Q: What does rev-vdW-DF2 give for the reaction Al(CH3)3* → Al(CH3)2* + CH3* on Al/Ir-terminated IrAl(110) (remark: this method missed its lab check; a bond is so stretched that an adsorbate may be little more than its pieces; the path may not begin at the reactant's pose; no saddle was found on the path)?
A: The Ea along the proposed path (from the adsorbed reactant) is 0.00 eV.

Task: estimate the optB88-vdW//rev-vdW-DF2 result for RhH(PF3)3(a) → RhH(PF3)2(a) + PF3(a) on the rhodium (111) surface (remark: the same calculation in rev-vdW-DF2 missed its lab check; no saddle was found on the path).
Answer: Ea along the proposed path (from the adsorbed reactant) 0.04 eV